Simulation summary

compound & space group & system & lab value & method & remark & electron affinity [eV] \\
\hline
SrF2 & Pnma & (010) surface, 5.7 Å film & - & PBE & - & 1.28 \\
wurtzite GaAs(10$\bar{1}$0) slab & - & 10.4 Å thick film & GaAs (cubic, F-43m): electron affinity = 4.07 eV & PBE & - & 3.71 \\
La$_4$N$_3$H$_3$(100) slab & P2/m & 12.0 Å thick film & - & PBE & - & 2.18 \\
Sb2SSeTe & R3m & sheet, 2 layers & - & r²SCAN+D3(BJ) & doubtful & 5.58 \\
Tl2O & R-3m & sheet, 1 layer & - & PBE+D3(BJ) & - & 3.81 \\
Pb$_3$Sn$_2$S$_4$Se(11$\bar{2}$0) slab & R3m & 6.4 Å thick film & - & PBE & - & 3.84 \\
KMgBi & P4/nmm & (100) surface, 7.3 Å film & - & BLYP & - & 2.59 \\
GeSi$_5$(100) slab & Imm2 & d$_{slab}$ = 5.8 Å, hydrogen termination & - & PBE0@PBE & - & 2.67 \\
Au4O3S3 & C2 & (100) surface, 8.6 Å film & - & PBEsol & - & 5.64 \\
sphalerite-type CdTe(110) slab & - & 9.3 Å thick film & CdTe (zinc blende, F-43m): electron affinity = 4.3 eV & HSE06@PBE & - & 3.73 \\
HfSSe & Cm & atomically thin sheet, N = 2 layers & - & PBE0@PBE & - & 4.38 \\
Pb$_2$SnSe$_2$Te(110) slab & I4/mmm & 9.2 Å thick film & - & r²SCAN & - & 3.60 \\
orthorhombic perovskite CaMnO$_3$(100) slab & - & 7.9 Å thick film & - & LDA & not the ground state & 5.47 \\
ordered Sn$_{0.5}$Ge$_{0.5}$O$_2$(010) slab & P2$_1$/c & 4.9 Å thick film & - & PBE & - & 6.17 \\
SiGe$_2$N$_4$(010) slab & P2$_1$/m & 4.5 Å thick film & - & HSE06@PBE & - & 5.09 \\
2H-AlP(10$\bar{1}$0) slab & - & 6.7 Å thick film & - & LDA & - & 4.11 \\
ordered PbS$_{0.5}$Se$_{0.5}$(11$\bar{2}$0) slab & R$\bar{3}$m & 4.3 Å thick film & - & HSE06 & - & 2.97 \\
SrZn$_2$N$_2$(11$\bar{2}$0) slab & P$\bar{3}$m1 & 3.6 Å thick film & - & PBE+D3 & - & 2.62 \\
RbAlO$_2$(100) slab & Pna2$_1$ & 8.5 Å thick film & - & r²SCAN & - & 0.35 \\
Cd$_3$Se$_2$Te(11$\bar{2}$0) slab & P3m1 & 4.5 Å thick film & - & PBE & - & 3.75 \\
BN & P$\bar{6}$m2 & atomically thin sheet, N = 3 layers & BN (cubic, F-43m): electron affinity = -0.3 eV & SCAN & - & 1.12 \\
B1 RbH(110) slab & - & 12.6 Å thick film & - & HSE06@PBE & - & 0.76 \\
CdAs & Pbca & (010) surface, 11.7 Å film & - & PBEsol+D3(BJ) & - & 4.20 \\
ordered Ge$_{0.75}$Si$_{0.25}$(11$\bar{2}$0) slab & R3m & d$_{slab}$ = 4.0 Å, hydrogen termination & - & HSE06@PBE & - & 2.52 \\